DFT results

Within LAK, AsCdPSn (I212121) is found to have a computed smallest direct gap of 0.777 eV.

Ag2Cu3Ta (P4mm) was studied in MACE-MPA-0 (machine-learned potential), where its formation energy equals 0.14 eV/atom.

HfNbTa (I4mm) was studied in PET-OMat-S (machine-learned potential) (remark: without LO-TO splitting), where its highest zone-center phonon equals 189 cm-1.

AuCuY2 (Fm-3m) was studied in HSE (remark: without LO-TO splitting), where its highest zone-center phonon equals 165 cm-1.

TiW4 (R-3m) was studied in TM, where its volume equals 15.8 Å³/atom.

Within WC, Ag2Au3Cd3 (C2/m) is found to have a computed band gap of 0.00 eV.

Within HSE, ScCo2Sn (Fm-3m) (at 15 GPa) is found to have a computed band gap of 0.00 eV.

Within r²SCAN, CsCl-type cobalt monosilicide (Pm-3m) is found to have a formation energy of -0.35 eV/atom. Measurements on CoSi (P213) find a formation enthalpy of -100 kJ/mol (298 K).

OSc3Zr (Pm-3m) was studied in PET-OMAD-S (machine-learned potential) (remark: without LO-TO splitting), where its highest zone-center phonon equals 362 cm-1.

B2CoMo2 (Immm) (ε_biax = +1% in the (001) plane, all other strains zero) was studied in r²SCAN, where its density of states within about 0.2 eV of the Fermi level equals 0.529 states/eV per atom, its energy relative to the unstrained cell equals 4.894 meV/atom and its mean in-plane stress, positive in tension equals 7.536 GPa.

Within PBE0-1/3, KSe2Ta (P-6m2) is found to have a computed band gap of 2.01 eV.

Within optPBE-vdW, Ga2HfN2V3 (P3m1) (remark: doubtful: it includes the strain energy of another functional's geometry) is found to have a formation energy of -0.84 eV/atom.

Within r²SCAN, HfLa4 (R-3m) (at p = 2 GPa) is found to have a density of states within about 0.2 eV of the Fermi level of 1.321 states/eV per atom.

Within rVV10, Se2Te2VW (P3m1) is found to have a formation energy of -0.31 eV/atom.

Cs5K3S2Se2 (Cm) (ε_[100] = -1.2%, uniaxial) was studied in GGA-PBEsol, where its energy relative to the unstrained cell equals 0.249 meV/atom and its uniaxial stress, positive in tension equals -0.161 GPa.

Within r²SCAN, AlB4N5 (I-4m2) (at p = 7.5 GPa) (remark: without LO-TO splitting) is found to have a highest zone-center phonon of 1237 cm-1.

In3B4P4As3 (R3m) was studied in optB86b-vdW (remark: doubtful: it includes the strain energy of another functional's geometry), where its formation energy equals 0.12 eV/atom.

Ga4MgV2 (I4/mmm) was studied in r²SCAN, where its lattice constant a equals 6.457 Å, its lattice constant c equals 5.170 Å, its density equals 6.242 g/cm³ and its mean distance to the nearest neighbour equals 2.636 Å.

TiAl3-type InPd3 was studied in PET-OMat-S (machine-learned potential), where its lowest optical phonon at the zone centre (negative if imaginary) equals 122.4 cm⁻¹.

SSn3 (R-3c) was studied in HSE12s+SOC, where its density of states within about 0.2 eV of the Fermi level equals 0.452 states/eV per atom.

Cd2HgZnSe4 (Pmm2) was studied in Stillinger-Weber (force field), where its bulk modulus equals 56 GPa.

Within PBEsol+D3(BJ), BaRaCaTeO6 (F-43m) (remark: without LO-TO splitting) is found to have a highest zone-center phonon of 737 cm-1.

Within PET-OMat-S (machine-learned potential), BaCu3O4 (Cmmm) is found to have a lowest optical phonon at the zone centre (negative if imaginary) of 99.87 cm⁻¹.

AuMgPtSc (F-43m) was studied in r²SCAN (remark: without LO-TO splitting), where its highest zone-center phonon equals 270 cm-1.

Within LDA, Cd4HgSSe4 (R3m) is found to have a computed smallest direct gap of 0.152 eV.

Within r²SCAN, RbKAu2SeS (Amm2) (+1% biaxial strain in the (001) plane) is found to have a longest distance from S to its first shell of neighbours of 2.318 Å and a strain normal to the (001) plane of -0.681 %.

Within PET-OMat-S (machine-learned potential), Mo2Ta (P4/mmm) is found to have a formation energy of -0.14 eV/atom.

CaCu2O4Si (I-42m) was studied in evGW0@r2SCAN (remark: doubtful: differences from other cells or methods may come from unequal k-meshes, smearings or other settings), where its computed smallest direct gap equals 2.270 eV.

Mo2Si4TaTi (Pmm2) was studied in GGA-PBEsol, where its elastic Debye temperature equals 400.2 K.

Within r²SCAN, CoNiO2 (R-3m) (biaxially strained by +3.6% in the (0001) plane) is found to have a volume of 9.9 Å³/atom.

Within MS-PBEl, V3Ir5 (Amm2) is found to have a volume of 13.6 Å³/atom.

Within HSE, ZnCd5O6 (P31m) is found to have an energy of mixing from ZnO and CdO in the P63mc structure of 7.934 meV/atom.